With revPBE, we obtain for ordered Ti₀.₅Zr₀.₅C (space group P4/mmm) a ΔH_f of -0.85 eV atom⁻¹.
Calculations on BiSbSe₄Sn (space group I4̄m2) with DFT (PBE) yield a ΔH_f of -0.26 eV atom⁻¹.
With DFT (PBE), we obtain for SrAu2As2 (space group P4/nmm) (remark: doubtful: it includes the strain energy of another functional's geometry) a ΔH_f of -0.49 eV atom⁻¹.
With r2SCAN meta-GGA, we obtain for glaserite-type K₃NaO₈Se₂ (space group P3̄m1) a ΔH_f of -1.54 eV atom⁻¹.
Calculations on Br₆CsNaPb₂ (space group P4/mmm) with DFT (PBE) (remark: doubtful: it includes the strain energy of another functional's geometry) yield a ΔH_f of -1.23 eV atom⁻¹.
Calculations on OPbS (space group P4/nmm) with DFT-LDA yield a ΔH_f of -0.42 eV atom⁻¹.
Calculations on rock-salt ZrS (space group Fm-3m) with revPBE yield a ΔH_f of -1.30 eV atom⁻¹.
Calculations on Hf₂In₂O₇ (space group C2/m) with DFT (PBEsol) yield a ΔH_f of -2.58 eV atom⁻¹.
Calculations on ordered Ta₀.₅Nb₀.₅P (space group Imm2) with WC yield a ΔH_f of -1.06 eV atom⁻¹.
Calculations on Co₃Si₃VZr₂ (space group Amm2) with RPBE (remark: doubtful: it includes the strain energy of another functional's geometry) yield a ΔH_f of -0.68 eV atom⁻¹.
Calculations on Ag₃CoO₈V₃ (space group P1̄) with PBE+U yield a ΔH_f of -1.70 eV atom⁻¹.
Calculations on a sheet of Bi₂GeSe₂Te₂ with PET-MAD-S 1.6 (machine-learned potential) (remark: doubtful: it includes the strain energy of another functional's geometry) yield a ΔH_f of -0.23 eV atom⁻¹.
Calculations on PtCo2Si6 (space group P-3m1) with r2SCAN meta-GGA yield a ΔH_f of -0.42 eV atom⁻¹.
Calculations on AsGa₂In₂P₂Sb (space group P1) with DFT (PBEsol) yield a ΔH_f of -0.19 eV atom⁻¹.
Calculations on Zr3W3Sb2 (space group R32) with DFT (PBEsol) yield a ΔH_f of -0.06 eV atom⁻¹.
Calculations on Ga4PAs2Sb (space group Pmm2) with PET-OMat-S (machine-learned potential) yield a ΔH_f of -0.28 eV atom⁻¹.
Calculations on N₂NaSb (space group R3̄m) with DFT-LDA (remark: doubtful: it includes the strain energy of another functional's geometry) yield a ΔH_f of -0.14 eV atom⁻¹.
Calculations on Ni3Al7 (space group Im-3m) with DFT-LDA yield a ΔH_f of -0.50 eV atom⁻¹.
Calculations on Al4C2Sn (space group R3m) with PET-OMAD-S (machine-learned potential) (remark: doubtful: it includes the strain energy of another functional's geometry) yield a ΔH_f of 0.11 eV atom⁻¹.
Calculations on rock-salt indium nitride (space group Fm3̄m) with DFT-LDA yield a ΔH_f of -0.04 eV atom⁻¹. When InN (P63mc) is measured, the formation enthalpy is -4.2 kcal/mol (298 K).
Calculations on rock-salt scandium nitride (space group Fm3̄m) with DFT (PBE) yield a ΔH_f of -1.93 eV atom⁻¹. When it is measured, the formation enthalpy is -75 kcal/mol (298 K).
With vdW-DF-cx, we obtain for Ge₃MgO₆Zn₂ (space group P3m1) a ΔH_f of -1.38 eV atom⁻¹.
With MACE-MPA-0 (machine-learned potential), we obtain for AgCu₃O₈ (space group Amm2) (remark: doubtful: it relaxed to a cell whose proportions differ from the given one's by over 8%) a ΔH_f of -0.11 eV atom⁻¹.
Calculations on Ba₂O₆ScTa (space group Amm2) with SevenNet-0 (machine-learned potential) yield a ΔH_f of -3.18 eV atom⁻¹.